Computed values

optB88-vdW//r²SCAN+rVV10 predicts that the reaction C3H7O* → C3H7* + O* at a full inhibitor layer of isopropanol (bound by iPrOH → C3H7O* + ½ H2; 4.0 per nm²) on bare W(110) surface (1.48 nm² surface unit cell) (remark: r2SCAN+rVV10 missed its lab check on layers' densities and losses; a higher saddle may lie on the way; an unconfirmed saddle; its electronic state is in doubt) has an activation barrier of 0.63 eV.
transition-state theory on optB88-vdW//r²SCAN+rVV10 gives methoxo(methyl)bis(methylcyclopentadienyl)hafnium adsorbed on low-cristobalite SiO2(101) carrying 4.9 single (non-geminal) silanols per nm² (1.63 nm² periodic slab, gas held at 10 Pa) (remark: not checked against measurements) a log10 of the equilibrium fractional coverage by the intact molecule, ignoring reactions (250 °C) of -3.8.
transition-state theory on rev-vdW-DF2//r²SCAN+rVV10 predicts that the reaction O-H* + HfCl4 → O-HfCl3* + HCl at a full inhibitor layer of hexafluoroacetylacetone (enol) (bound by Hhfac + OH* → C5HO2F6* + H2O; 2.5 per nm²), less one molecule per cell, on a-HfO2 with an OH site density of 6.7 sites/nm² (1.19 nm² periodic slab, gas held at 10 Pa) (remark: not checked against measurements; one patch of a glass that a learned potential made; the reference layer relaxed to a lower form; with estimated vibrations) has a log10 of the net rate per site in s⁻¹, ignoring competing reactions (150 °C) of 4.1, a log10 of the net rate per site in s⁻¹, ignoring competing reactions (250 °C) of 3.8 and a log10 of the net rate per site in s⁻¹, ignoring competing reactions (350 °C) of 3.4.
rev-vdW-DF2//r²SCAN+rVV10 gives the reaction Hf(MeCp)2Me2 → C14H19Hf* + H* (by C-H scission, on the surface's metal atoms; Hf(MeCp)2Me2 = dimethylbis(methylcyclopentadienyl)hafnium) on TiN(100) (clean surface) (1.78 nm² surface unit cell) (remark: not checked against measurements; other bonds change too) a reaction energy (from the separated reactants to the adsorbed products, with the surface annealed) of -0.53 eV.
transition-state theory on rev-vdW-DF2//r²SCAN+rVV10 predicts that tricarbonyl(1,3-cyclohexadiene)ruthenium adsorbed on a full inhibitor layer of pyridine (bound by pyridine → C5H4N* + ½ H2; 4.7 per nm²) on bare Cu(111) surface (1.48 nm² periodic slab, gas held at 10 Pa) (remark: not checked against measurements; with estimated vibrations) has a log10 of the equilibrium fractional coverage by the intact molecule, ignoring reactions (250 °C) of -11.5.